crystal	symmetry	theory	bulk elastic modulus [GPa]
Y₄InSe₂S	I4/mmm, No. 139	HSE06	74